Simulation summary

Task: estimate the DFT (r2SCAN) result for the (11-20) surface of Mo4GaGeC2 in P-6m2 (6.2 Å film).
Answer: surface energy γ 2.22 J/m2

Task: estimate the hybrid DFT (HSE06) result for the (100) surface of MgNiSn2 in Cmmm (4.6 Å film) (remark: doubtful: it includes the strain energy of another functional's geometry).
Answer: surface energy γ 0.84 J/m2

Task: estimate the DFT (r2SCAN) result for the (110) face of Ni₃CoFe in I4mm (5.2 Å slab).
Answer: surface energy γ 2.51 J/m2

Task: estimate the N12-SX result for the (101) surface of CdO in I4/mcm (8.0 Å film) (remark: doubtful: it includes the strain energy of another functional's geometry).
Answer: surface energy γ 0.59 J/m2
Experiment gives CdO (Fm-3m) a mean surface energy of 0.5 J/m² (rough surface enthalpy from heat of dissolution of powder, heat of solution calorimetry).

Q: What does MACE-MPA-0 (machine-learned potential) give for the (110) face of Ga₅Co₄Mn in P4/mmm (4.0 Å slab)?
A: The surface energy γ is 1.46 J/m2.

Q: What does PET-OMAD-S (machine-learned potential) give for the (101) surface of Mg2Pt4Pd2B in I4/mmm (9.3 Å film)?
A: The surface energy γ is 1.59 J/m2.

Q: What does DFT (PBEsol) give for the (001) surface of RuCo2Ni2 in C2/m (10.6 Å film)?
A: The surface energy γ is 3.11 J/m2.

Q: What does hybrid DFT (HSE06) give for the (100) surface of SrAu4ZnIn in I-4m2 (10.6 Å film) (remark: doubtful: it includes the strain energy of another functional's geometry)?
A: The surface energy γ is 0.79 J/m2.

Q: What does hybrid DFT (HSE06) give for the (001) face of InKS in Cmcm (9.0 Å slab) (remark: doubtful: it includes the strain energy of another functional's geometry)?
A: The surface energy γ is 0.20 J/m2.

Task: estimate the vdW-DF3-opt2 result for the (101) surface of Ta5W4Zn in P4/mmm (12.7 Å film) (remark: doubtful: it includes the strain energy of another functional's geometry).
Answer: surface energy γ 3.46 J/m2

Task: estimate the HSEsol result for the (110) face of AlNiGe in F-43m (3.9 Å slab) (remark: doubtful: it includes the strain energy of another functional's geometry).
Answer: surface energy γ 1.59 J/m2

Task: estimate the r2SCAN+rVV10 result for the (110) face of RhWTi₂ in P4/mmm (6.6 Å slab).
Answer: surface energy γ 2.96 J/m2

Q: What does SevenNet-0+D3(BJ) (machine-learned potential) give for the (11-20) face of Be₂MgP₂ in P-3m1 (5.4 Å slab)?
A: The surface energy γ is 1.30 J/m2.

Task: estimate the DFT (PBEsol) result for the (10-10) surface of LaYO2 in R-3m (11.0 Å film).
Answer: surface energy γ 0.82 J/m2

Q: What does optB86b-vdW give for the (110) surface of Cs2KInCl6 in Fm-3m (15.4 Å film) (remark: doubtful: it includes the strain energy of another functional's geometry)?
A: The surface energy γ is 0.26 J/m2.

Task: estimate the DFT (LDA) result for the (100) face of Th₂NSbO in I-4m2 (10.0 Å slab) (remark: doubtful: it includes the strain energy of another functional's geometry).
Answer: surface energy γ 1.57 J/m2

Q: What does TM give for the (001) face of CoS₂Cl₂ in C2/m (7.0 Å slab) (remark: doubtful: it includes the strain energy of another functional's geometry)?
A: The surface energy γ is 0.45 J/m2.

Q: What does PET-OMAD-S (machine-learned potential) give for the (0001) face of InPt₃ in P6₃/mmc (6.9 Å slab)?
A: The surface energy γ is 1.36 J/m2.

Q: What does DFT (LDA) give for the (010) face of Ga₂SeTe₂ in Cc (14.0 Å slab) (remark: doubtful: it includes the strain energy of another functional's geometry)?
A: The surface energy γ is 0.50 J/m2.

Q: What does revTPSS give for the (11-20) surface of FrCrSe2 in R3m (5.8 Å film) (remark: doubtful: it includes the strain energy of another functional's geometry)?
A: The surface energy γ is 0.34 J/m2.

Task: estimate the DFT (r2SCAN) result for the (100) face of AuNb₄ in C2/m (6.7 Å slab).
Answer: surface energy γ 3.28 J/m2

Task: estimate the PET-OMAD-S (machine-learned potential) result for the (11-20) face of Zn₃MgSe₃Te in P3m1 (6.2 Å slab).
Answer: surface energy γ 0.35 J/m2

Task: estimate the r2SCAN+rVV10 result for the (11-20) face of ZnK₄Sb₂ in R-3m (5.9 Å slab).
Answer: surface energy γ 0.28 J/m2

Q: What does r2SCAN+D3(BJ) give for the (010) face of Ta₃O₇F in Cmmm (10.7 Å slab)?
A: The surface energy γ is 1.48 J/m2.

Task: estimate the vdW-DF-C09 result for the (010) surface of CdZn4Se3Te2 in Imm2 (8.4 Å film) (remark: doubtful: it includes the strain energy of another functional's geometry).
Answer: surface energy γ 0.49 J/m2

Q: What does hybrid DFT (HSE06) give for the (11-20) face of ZnBeTe₂ in P3m1 (10.3 Å slab)?
A: The surface energy γ is 0.24 J/m2.

Q: What does PET-MAD-S 1.6 (machine-learned potential) give for the (100) face of AgF₂ in I4/mcm (8.3 Å slab)?
A: The surface energy γ is 0.30 J/m2.

Task: estimate the DFT (r2SCAN) result for the (110) surface of Rh3Ni in Pmmm (8.6 Å film).
Answer: surface energy γ 2.20 J/m2

Task: estimate the MACE-MPA-0+D3(BJ) (machine-learned potential) result for the (100) face of Ag₂MgSiS₄ in I-42m (11.0 Å slab).
Answer: surface energy γ 0.90 J/m2

Task: estimate the DFT (PBEsol) result for the (110) face of AlNiRhMn in F-43m (4.1 Å slab).
Answer: surface energy γ 2.03 J/m2

Task: estimate the EAM (force field) result for the (100) surface of ZrNi2Al5 in I4/mmm (8.0 Å film).
Answer: surface energy γ 1.13 J/m2

Q: What does DFT (PBEsol) give for the (010) surface of BaHOBr in Pnma (4.3 Å film)?
A: The surface energy γ is 0.30 J/m2.